DFT results

Task: estimate the rev-vdW-DF2 result for an ordered monolayer of the thiol C12H23F3S (R-SH → RS* + ½ H2, R = 12,12,12-trifluorododecyl) on bare Ir(111) (4.49 molecules per nm², 2 per cell) (remark: not checked against measurements; a thicker slab probably binds a little more strongly).
Answer: per-molecule reaction energy ΔE$_r$ (from the uncoated surface and gaseous reactant, ΔE$_r$ < 0 favorable) -2.71 eV and reaction energy per unit area relative to the uncoated surface and gas-phase molecules (negative = favorable) -12.2 eV/nm²

Task: estimate the rev-vdW-DF2 result for an ordered monolayer of the aminosilane C15H35NOSi (O-H* + R-SiMe2(NMe2) → O-SiMe2R* + HNMe2, R = 11-hydroxyundecyl) on β-Si3N4(0001) with 6.0 OH and 6.0 NH per nm² (2 molecules per nm², 1 per cell) (remark: not checked against measurements; the uncoated surface has a lower, rebuilt form).
Answer: per-molecule reaction energy ΔE$_r$ (from the uncoated surface and gaseous reactant, ΔE$_r$ < 0 favorable) -1.59 eV and reaction energy per unit area relative to the uncoated surface and gas-phase molecules (negative = favorable) -3.2 eV/nm²

Q: What does rev-vdW-DF2 give for an ordered monolayer of the carboxylic acid C9H18O2 (R-COOH → RCOO* + ½ H2, R = octyl) on bare (100)-oriented TiC surface (packing density 4.29 molecules/nm², 2 per supercell) (remark: not checked against measurements)?
A: The per-molecule reaction energy ΔE$_r$ (from the uncoated surface and gaseous reactant, ΔE$_r$ < 0 favorable) is -1.64 eV, the reaction energy per unit area relative to the uncoated surface and gas-phase molecules (negative = favorable) is -7.0 eV/nm² and the substrate workfunction (WF) before SAM deposition is 4.69 eV.

Q: What does BEEF-vdW on rev-vdW-DF2 geometries give for an ordered monolayer of the aminosilane C14H16F17NSi (O-H* + R-SiMe2(NMe2) → O-SiMe2R* + HNMe2, R = 1H,1H,2H,2H-perfluorodecyl) on Si(111), with one OH on each top Si atom (packing density 2.61 molecules/nm², 1 per supercell) (remark: not checked against measurements)?
A: The per-molecule reaction energy ΔE$_r$ (from the uncoated surface and gaseous reactant, ΔE$_r$ < 0 favorable) is -1.40 eV.